[r2SCAN+rVV10] Ag2CdGeTe2Se2 in C2: formation energy = -0.25 eV per atom
[r2SCANh] Al32Ge16SeS15 in P-4: formation energy = -0.52 eV per atom
[r²SCAN] DyTiSi in P4/nmm, without spin polarization: formation energy = -0.71 eV per atom
[GGA-PBEsol] La24Al7RhO48 in Cm: formation energy = -3.30 eV per atom